According to DFT (r2SCAN), the (11-20) face of rhombohedral Rb4PtAs2 (space group R-3m) (11.6 Å thick film) has a surface energy of 0.28 J/m². At the DFT (r2SCAN) level, the neutral point defect Vac_Zn (next to 12 Zn) in cubic VZn7 (space group Fm-3m) (32-atom simulation cell) shows a mean outward shift of the defect site's first shell of neighbours of -0.059 Å and a largest shift of a host atom of 0.059 Å.